Simulation summary

Formula, System, Method, Result
first transition state in the aqueous cleavage of the Si-C bond of Si(OH)2F-CH2SiH3 (a cluster model of SiC or SiCO) by water (helped by NH3), "3 further explicit waters, etchant at 1 mol/L, associative path; at this point: Si-O forms and H transfer", ωB97M-V/SMD//B3LYP-D4, WBI of the Si–C bond to the leaving group 0.76; charge of the central Si in Knizia's intrinsic atomic orbital scheme 1.83 e; IAO partial charge of the leaving carbon atom -1.12 e; Wiberg index of the developing Si···O bond 0.29
second transition state in the aqueous cleavage of the Si-C bond of Si(OSiH3)2(OH)-CH3 (a cluster model of a low-k organosilicate) by HF with H3O⁺, "3 further explicit waters, etchant at 1 mol/L, its parts already together, associative path; at this point: Si-C breaks and 2 H transfers", ωB97M-V/SMD//B3LYP-D4, WBI of the Si–C bond to the leaving group 0.47; charge of the central Si in Knizia's intrinsic atomic orbital scheme 1.89 e; IAO partial charge of the leaving carbon atom -0.88 e